Computed values

According to r²SCAN, C5 Nb2 Si2 Zr1 (No. 156) has a lowest optical phonon at the zone centre (negative if imaginary) of 40.55 cm⁻¹.

At the PET-OMAD-S (machine-learned potential) level, Al1 Hg1 Se1 Te3 Tl1 (No. 1) shows a lowest optical phonon at the zone centre (negative if imaginary) of 34.81 cm⁻¹.

According to r²SCAN, gamma-CsPbI3 (-1.6% uniaxial strain parallel to [100]) has a lowest optical phonon at the zone centre (negative if imaginary) of 16.78 cm⁻¹.

At the MACE-MPA-0+D3(BJ) (machine-learned potential) level, Br1 H4 P1 (No. 129) (shear strain of +3% between the [100] and [001] directions) shows a lowest optical phonon at the zone centre (negative if imaginary) of 69.93 cm⁻¹.

According to PBEsol, ordered Ga0.2Al0.8As (No. 82) has a lowest optical phonon at the zone centre (negative if imaginary) of 98.29 cm⁻¹, a mean electronic relative permittivity of 10.19, a long-wavelength refractive index (mean over directions) of 3.192 and a birefringence (extraordinary less ordinary index) of -0.002.

According to r2SCAN+rVV10, ordered CdS0.5Te0.5 (No. 166) (under 2 GPa pressure) has a lowest optical phonon at the zone centre (negative if imaginary) of 65.85 cm⁻¹.

At the LDA level, In1 S3 Sb1 (No. 12) shows a lowest optical phonon at the zone centre (negative if imaginary) of 23.10 cm⁻¹.

According to PBEsol, Cu6 Ti2 W1 (No. 191) has a lowest optical phonon at the zone centre (negative if imaginary) of 95.29 cm⁻¹, a resistivity from phonons at 300 K (in the basal plane) of 34.62 μΩ cm, a resistivity from phonons at 300 K (along c) of 8.236 μΩ cm, an electron-phonon coupling constant λ of 0.219 and an electrons' mean free path at 300 K of 8.982 nm.